Calculated properties

1. Sr2NiRhO6 (space group I4/m): r2SCAN+U magnetic moment 0.00 μB per atom
2. Sr2ZnAsN (space group P2_1/m): HSE06 calculated Eg^dir 1.54 eV
3. marcasite FeTe2 (space group Pnnm): derived from r2SCAN and from the RPA on formation and cohesion (on r2SCAN's orbitals) formation energy difference (RPA − DFT) -0.17 eV per atom
4. Hf2Fe2BeSiH2 (space group C2/m): PBEsol E_f -0.43 eV per atom
5. Al31C6 (space group R-3), spin polarisation off: r2SCAN E_f -0.03 eV per atom
6. Ti6GaC (space group R-3): r2SCAN shear modulus G 61 GPa, Young's modulus E 158 GPa
7. Tl2Mg3PdO8 (space group R-3m): r2SCAN shear modulus G 45 GPa, Young's modulus E 122 GPa
8. Ti2N2S (space group P-3m1), (0001) surface: r2SCAN IP 6.42 eV
9. W2Mn (space group P4/nmm): r2SCAN V/N 15.0 Å3/atom
10. Y2CoTi2N5 (space group Cm): r2SCAN theoretical density 5.88 g/cm³, E_compound − E_competing phases 89 meV per atom, cohesive energy 6.13 eV per atom, N(EF) 0.06 per eV per atom
11. Mg5CrAs4 (space group R3m): r2SCAN+rVV10 magnetic moment 0.01 μB per atom
12. Mn8Ni6ZnGaSb8 (space group F-43m): r2SCAN magnetic moment 1.54 μB per atom
13. ZrVO3 (space group R3c): r2SCAN+U E_f -3.12 eV per atom
14. AgCu2AsO4 (space group I-42m): r2SCAN+rVV10 magnetic moment 0.00 μB per atom
15. NbWMn4 (space group F-43m): r2SCAN shear modulus G 88 GPa, Young's modulus E 211 GPa
16. CoTiN2 (space group P3m1): r2SCAN E_f -0.88 eV per atom
17. Mo3BN5 (space group P1): r2SCAN E_f -0.68 eV per atom
18. SnGeSeS (space group P2_1/m): DD-RSH-CAM with spin-orbit coupling calculated bandgap energy 1.21 eV
19. KCu2Cl4F (space group P2_1/c): r2SCAN E_f -1.33 eV per atom
20. Zn3NiO4 (space group Cm): r2SCAN+U magnetic moment 0.00 μB per atom
21. Sr3V2O8 (space group R-3m), (10-11) surface: r2SCAN surface energy 0.74 J/m^2
22. Sc2CS (space group R-3m): r2SCAN+rVV10 shear modulus G 100 GPa, Young's modulus E 241 GPa
23. orthorhombic lanthanum titanium trioxide (space group Pnma): r2SCANh E_f -3.58 eV per atom
24. YRuBO5 (space group P-1): r2SCAN shear modulus G 89 GPa, Young's modulus E 228 GPa
25. Rb3Fe2GaO6 (space group P2_1): r2SCAN B0 62 GPa
26. Li2Cr2B4O9(OH)3 (space group P1): r2SCANh magnetic moment 0.00 μB per atom
27. Nb3S4 (space group C2/m): r2SCAN+rVV10 theoretical density 5.43 g/cm³, E_compound − E_competing phases 39 meV per atom, cohesive energy 5.93 eV per atom, N(EF) 0.20 per eV per atom
28. HgGaTeSeI (space group Cm): r2SCAN+rVV10 E_f -0.42 eV per atom
29. Na2HfS3 (space group C2/c): r2SCANh V/N 20.7 Å3/atom
30. Mn2VS4 (space group P21/m): r2SCAN+rVV10 maximum atomic magnetic moment μ_max 4.13 Bohr magnetons, saturation magnetisation μ_0M_s 0.00 T, absolute DOS spin polarization at EF 0.00 %, min(E_non-FM) − EFM -65 meV per magnetic atom
31. K4(S2)(CO3) (space group P-6m2): r2SCAN calculated bandgap energy 2.61 eV
32. CaLa2IrO6 (space group C2/m): r2SCAN saturation magnetisation μ_0M_s 0.00 T, min(E_non-FM) − EFM -5 meV per magnetic atom